formula & space group & system & functional & remark & result \\
\hline
ZrO2 & Pca21 & H substituting for O (4-fold site), 6.25% H & AM05 & - & net spin moment of the cell 0.959 μB; largest spin moment on one atom 0.167 μB \\
Cu2SnTe3 & Cm & Au substituting for Cu, 1 in 10 & r2SCAN & - & density of states within about 0.4 eV of the Fermi level 0.176 states/eV per atom \\
Fe$_{3}$B$_{4}$ & Immm, orthorhombic & - & PBEsol & - & net moment 0.5 μB/atom \\
ordered InTe$_{0.4}$Se$_{0.4}$S$_{0.2}$ & R3m, rhombohedral & - & HSE06 & - & density of states within about 0.4 eV of the Fermi level 0.288 states/eV per atom \\
WCu$_{4}$Al$_{3}$ & - & (110) film, about 8 Å thick & optB86b-vdW & - & density of states within about 0.2 eV of the Fermi level 0.250 states/eV per atom \\
ZnPSeS$_{2}$ & C2/m, monoclinic & sheet, 1 layer & HISS+SOC & - & ionization energy 6.9 eV \\
Ca3STe2 & P-3m1 & - & r2SCAN & - & calculated widest gap near the Fermi level 1.815 eV; calculated gap between filled and empty levels 1.815 eV \\
wadsleyite (Mg2SiO4) & Imma & Mo substituting for Mg (site 2 of 3), 1 in 16 & DD-r2SCANH & doubtful: differences from other cells or methods may come from unequal k-meshes, smearings or other settings & largest spin moment on one atom 1.284 μB \\
In$_{5}$NP$_{3}$As & R3m, rhombohedral & - & PET-OMat-S (machine-learned potential) & - & elastic constant C44 26.71 GPa; Poisson's ratio (Hill average) 0.291; Vickers hardness (empirical estimate) 4.471 GPa; longitudinal speed of sound in a polycrystal 4.464 km/s; transverse speed of sound in a polycrystal 2.423 km/s; elastic Debye temperature 275.7 K \\
Al$_{4}$GaInP$_{6}$ & P3m1, #156 & - & r2SCAN+D4 & - & calculated widest gap near the Fermi level 1.403 eV; calculated gap between filled and empty levels 1.403 eV \\
Ta$_{2}$Ti & P6$_{3}$/mmc, hexagonal & - & PET-OMat-S (machine-learned potential) & - & energy of formation 0.1 eV/atom \\
Rb$_{2}$CaZn$_{2}$Se$_{4}$ & C2/m, monoclinic & (010) face, 8.2 Å film & PBEsol & - & ionization energy 4.1 eV \\